DFT results

At the MACE-MPA-0+D3(BJ) (machine-learned potential) level, PtSSe (P63mc) shows an energy relative to the P3m1 ordering with 25% unlike pairs of -8.524 meV per atom.
According to optB88-vdW, HfSiC2 (P6_3mc) (P3m1 order with 50% unlike pairs) has an energy relative to the P3m1 ordering with 25% unlike pairs of 60.94 meV per atom.